Calculated properties

At the r2SCAN+rVV10 level, AgScSe$_2$ (space group R$\bar{3}$m) shows an enthalpy of formation of -1.24 eV atom⁻¹. At the r2SCAN level, B$_5$Na$_3$O$_9$ (space group C2) shows an enthalpy of formation of -2.46 eV atom⁻¹. According to r2SCAN, AgCrLiO$_4$ (space group Imma) has an enthalpy of formation of -1.61 eV atom⁻¹. According to r2SCAN+rVV10, (NH$_4$)$_2$B$_4$O$_7$·H$_2$O (space group Cc) has an enthalpy of formation of -1.49 eV atom⁻¹. According to r2SCAN, Al$_4$InP$_5$ (space group R3m) has an enthalpy of formation of -0.65 eV atom⁻¹. At the r2SCAN level, Sc4In2TeO12 (space group P1) shows an enthalpy of formation of -2.78 eV atom⁻¹. According to r2SCAN, K3CuF6 (space group P21/c) has an enthalpy of formation of -2.57 eV atom⁻¹. According to r2SCAN, MgMn3C (space group P4mm) has an enthalpy of formation of -0.06 eV atom⁻¹. According to r2SCAN, O$_3$PbRa (space group Imma) has an enthalpy of formation of -1.85 eV atom⁻¹. According to r2SCAN+rVV10, HoLiO$_4$Si (space group Pnma) has an enthalpy of formation of -3.32 eV atom⁻¹. According to r2SCAN+rVV10, BY (space group R$\bar{3}$m) has an enthalpy of formation of -0.43 eV atom⁻¹. At the r2SCAN level, Co$_6$S$_7$ (space group R3m) shows an enthalpy of formation of -0.35 eV atom⁻¹.